Calculated properties

One impact of a neutral 50 eV Ar atom on aminated monoclinic HfO2(001), with 3.8 bridging NH2 and 3.8 bridging OH per nm², after adding 3.8 HF per nm² (perpendicular incidence, path 0.12 Å from F lying 0.3 Å above the top and 1.94 Å from Hf lying 0.8 Å below the top, slab temperature 0 K) was studied in r2SCAN molecular dynamics (remark: one trajectory, not a mean), where its maximum depth d_max of Ar below the topmost host atom (negative above it) equals -0.12 angstrom, its minimum over time of the distance from the projectile to the nearest F atom equals 1.32 angstrom, its minimum over time of the distance from the projectile to the nearest H atom equals 2.18 angstrom, its minimum over time of the distance from the projectile to the nearest Hf atom equals 2.13 angstrom, its minimum over time of the distance from the projectile to the nearest N atom equals 3.07 angstrom and its minimum over time of the distance from the projectile to the nearest O atom equals 2.38 angstrom.